Computed values

The reaction O-[C3H9Si]* + GaMe3 → O-GaMe2* + [C3H9Si]Me (GaMe3 = trimethylgallium) at a full inhibitor layer of (dimethylamino)trimethylsilane (bound by SiMe3(NMe2) + H* → SiC3H9* + C2H7N; 2.5 per nm²), less one molecule per cell, on a-HfO₂ with a surface OH coverage of 6.7 per nm² (1.19 nm² cell, gas at 10 Pa) was studied in transition-state theory on rev-vdW-DF2//r²SCAN+rVV10 (remark: not checked against measurements; one patch of a glass that a learned potential made; with estimated vibrations), where its log10 of the first-order rate constant for reaction of the adsorbed species, in s⁻¹, at 250 °C equals -8.8.
Within r²SCAN+rVV10, HfCl4 adsorbed on a full inhibitor layer of 3-hexyne (bound by hexyne → C6H9* + ½ H2; 3.2 per nm²), less one molecule per cell, on bare TaN(100) (cubic, distorted) (1.54 nm² cell) (remark: it binds more strongly between the inhibitors; its electronic state is in doubt; the ideal slab's distortion is peculiar to this cell) is found to have a d(Hf_mol···C_inh), shortest of 2.16 Å, a nearest-neighbour distance from the molecule's Cl to surface Ta of 2.56 Å, a height of the precursor Hf atom above the topmost heavy atom of the undisturbed layer of -0.2 Å and a total Bader charge of the adsorbed molecule of -0.33 e.
The reaction Mo(CO)6 → Mo(CO)5* + CO* on bare WC(0001) with W termination (0.88 nm² cell) was studied in RPBE//r²SCAN+rVV10 (remark: r2SCAN+rVV10 missed its lab check on barriers; a lower path may exist), where its ΔE‡ (from the adsorbed state) equals 2.58 eV and its apparent barrier (transition state vs. separated reactants) equals 0.86 eV.
HfCl4 adsorbed on Cu(100), with half a layer of Cl in fourfold hollows (c(2×2)) (1.01 nm² cell) was studied in transition-state theory on r²SCAN+rVV10 (remark: not checked against measurements), where its Ea(molecular desorption, 250 °C) in the Arrhenius rate law equals 0.34 eV, its log10(ν_des / s⁻¹) for desorption of the intact molecule at 250 °C equals 16.1, its log10 of the molecular desorption rate constant in s⁻¹ at 150 °C equals 12.0 and its log10 of the molecular desorption rate constant in s⁻¹ at 250 °C equals 12.8.
Within transition-state theory on r²SCAN+rVV10, the reaction Mo(CO)6 → Mo(CO)5* + CO* at a full inhibitor layer of butylphosphonic acid (bound by BuPO3H2 → PC4H10O3* + ½ H2; 5.6 per nm²) on clean (100) surface of TiN (1.78 nm² cell, gas at 10 Pa) (remark: not checked against measurements; a surface atom is drawn up, over an unknown barrier; from a constrained structure, not a true saddle; its electronic state is in doubt; with estimated vibrations) is found to have a lg(A/s⁻¹) for the forward reaction of the adsorbed reactant, T = 250 °C of 10.6 and a log10 of the first-order rate constant for reaction of the adsorbed species, in s⁻¹, at 250 °C of -73.0.
Within transition-state theory on ωB97M-V//r²SCAN+rVV10 (no better than guessing on published processes), the initial uptake of (tert-butyl)phosphine with no inhibitor on Si0.5Ge0.5(100)-(2×1), with one H on each dimer atom versus amorphous SiO2 with 4.1 OH per nm² (precursor at 10 Pa) (remark: r2SCAN+rVV10 missed its lab check on sticking probabilities; first steps on ideal surfaces, not a film's selectivity; one patch of a glass that a learned potential made; the limits are for a further step that takes 1 s or no time; the slab has a lower form; this approach missed its lab check on selectivity; uptake on SiO2 may be too low) is found to have a lower bound on log10 of the ratio of the uptake rate on H-terminated SiGe to that on SiO₂ at 400 °C of 6.2, a lower bound on log10 of the ratio of the uptake rate on H-terminated SiGe to that on SiO₂ at 500 °C of 3.9, a lower bound on log10 of the ratio of the uptake rate on H-terminated SiGe to that on SiO₂ at 600 °C of 2.1, an upper limit of log10(uptake rate on H-terminated SiGe / uptake rate on SiO₂) at 400 °C of 12.0, an upper limit of log10(uptake rate on H-terminated SiGe / uptake rate on SiO₂) at 500 °C of 10.6 and an upper limit of log10(uptake rate on H-terminated SiGe / uptake rate on SiO₂) at 600 °C of 9.5.
Within HSE06-D3(BJ)//r²SCAN+rVV10 with a ωB97M-V cluster correction, the reaction Ge-H* + MoO2Cl2 → Ge-MoO2Cl* + HCl on Ge(100)-(2×1):H with one H per dimer atom (1.28 nm² cell) (remark: not checked against measurements) is found to have a ΔE_rxn (separated reactants → adsorbed products) of -0.07 eV, a reaction energy from the separated reactants to the separated products of 0.19 eV and a by-product desorption energy of 0.25 eV.
Within HSE06-D3(BJ)//r²SCAN+rVV10, MoOF4 adsorbed on a full inhibitor layer of acetic acid (bound by AcOH + OH* → C2H3O2* + H2O; 5.4 per nm²) on a-Al₂O₃ with a surface OH coverage of 7.2 per nm² (1.11 nm² cell) (remark: not checked against measurements; one patch of a glass that a learned potential made; the reference layer relaxed to a lower form; the slab has a lower form) is found to have an adsorption energy of the intact molecule, negative when bound of -1.13 eV.
Within transition-state theory on HSE06-D3(BJ)//r²SCAN+rVV10, the reaction O-[C6H15Si]* + HfCl4 → O-HfCl3* + [C6H15Si]Cl at a full inhibitor layer of (tert-butyl)(dimethylamino)dimethylsilane (bound by SiMe2(tBu)(NMe2) + H* → SiC6H15* + C2H7N; 2.1 per nm²), less one molecule per cell, on a-SiO₂ with a surface OH coverage of 4.1 per nm² (1.45 nm² cell, gas at 10 Pa) (remark: not checked against measurements; one patch of a glass that a learned potential made; the slab has a lower form; with estimated vibrations) is found to have a common logarithm of the net per-site reaction rate in s⁻¹ at 150 °C, competition from other reactions ignored of -14.9, a common logarithm of the net per-site reaction rate in s⁻¹ at 250 °C, competition from other reactions ignored of -11.4 and a common logarithm of the net per-site reaction rate in s⁻¹ at 350 °C, competition from other reactions ignored of -9.7.
The reaction [C4H7O]* + MoO2Cl2 → Cl* + [C4H7O]MoO2Cl* at a full inhibitor layer of butanal (bound by butanal → C4H7O* + ½ H2; 3.8 per nm²) on bare Ru(0001) (1.57 nm² cell) was studied in optB88-vdW//r²SCAN+rVV10 (remark: not checked against measurements; from a constrained structure, not a true saddle), where its apparent barrier (transition state vs. separated reactants) equals -1.82 eV.
Within r²SCAN+rVV10, the reaction Ru(cymene)(chd·H)* + H2 → RuH(cymene)* + chd·H2 on β-Si3N4(0001) with 6.0 OH and 6.0 NH per nm², carrying the product of O-H* + Ru(cymene)(chd) → O-Ru(cymene)(chd·H)* (1.50 nm² cell) (remark: not checked against measurements; a lower path may exist; the saddle may be that of another motion; the slab has a lower form) is found to have a ΔE‡ (from the adsorbed state) of 0.66 eV and an apparent barrier (transition state vs. separated reactants) of 0.57 eV.
An inhibitor layer of (dimethylamino)dimethyl(3,3,3-trifluoropropyl)silane (bound by SiMe2(C2H4CF3)(NMe2) → SiC7H15NF3* + ½ H2) on clean (110) surface of molybdenum (1.54 nm² cell) was studied in RPBE//r²SCAN+rVV10 (remark: r2SCAN+rVV10 missed its lab check on layers' densities and losses), where its reaction energy per additional molecule on increasing the coverage from 0 to 0.7 nm⁻² equals 0.52 eV.
Within rev-vdW-DF2//r²SCAN+rVV10, the reaction O-[C3H9Si]* + MoCl5 → O-MoCl4* + [C3H9Si]Cl at a full inhibitor layer of (dimethylamino)trimethylsilane (bound by SiMe3(NMe2) + H* → SiC3H9* + C2H7N; 3.4 per nm²) on Si(100)-2×1 fully covered by H–Si–Si–OH dimers with the same orientation along the row (1.18 nm² cell) (remark: not checked against measurements; an electron may have moved between the precursor and the surface; from a constrained structure, not a true saddle) is found to have an apparent barrier (transition state vs. separated reactants) of 3.92 eV and a ΔE‡ (from the adsorbed state) of 4.53 eV.
Within transition-state theory on rev-vdW-DF2//r²SCAN+rVV10, the reaction HfCl4 → HfCl3* + Cl* at a full inhibitor layer of (tert-butyl)(dimethylamino)dimethylsilane (bound by SiMe2(tBu)(NMe2) → SiC8H20N* + ½ H2; 2.0 per nm²), less one molecule per cell, on clean (110) surface of tungsten (1.48 nm² cell, gas at 10 Pa) (remark: not checked against measurements; with estimated vibrations) is found to have an Arrhenius activation energy of the reaction from the adsorbed state at 250 °C of 0.50 eV, a log10 of the first-order rate constant for reaction of the adsorbed species, in s⁻¹, at 250 °C of 8.3, a base-10 logarithm of the reverse rate coefficient in s⁻¹ at 250 °C of 11.9 and a log10(forward TOF / s⁻¹) at 250 °C, without the back reaction of 4.1.
Within transition-state theory on r²SCAN+rVV10, the reaction Mo(PhEt)2 → Mo(PhEt)* + PhEt (Mo(PhEt)2 = bis(ethylbenzene)molybdenum) on 4H-SiC(0001), with one OH on each top Si atom (0.98 nm² cell, gas at 10 Pa) (remark: this method missed its lab check on sticking probabilities; a lower path may exist; an electron probably moves on adsorption; crowded by its periodic images; on the hexagonally stacked one of this polytype's two terraces; the path was followed in a higher electronic state; the saddle covers only part of the step; the saddle may be that of another motion) is found to have an Arrhenius activation energy of the reaction from the adsorbed state at 250 °C of 2.34 eV, a lg(A/s⁻¹) for the forward reaction of the adsorbed reactant, T = 250 °C of 13.4 and a log10 of the first-order rate constant for reaction of the adsorbed species, in s⁻¹, at 250 °C of -9.2.
MoCl5 adsorbed on a full inhibitor layer of aniline (bound by aniline → C6H6N* + ½ H2; 3.0 per nm²), less one molecule per cell, on clean (111) surface of rhodium (0.99 nm² cell, gas at 10 Pa) was studied in transition-state theory on rev-vdW-DF2//r²SCAN+rVV10 (remark: not checked against measurements; its electronic state is in doubt; r2SCAN+rVV10's magnetism here may be an artefact; with estimated vibrations), where its log10 θeq of the intact molecule at 400 °C, neglecting reactions equals 0.0.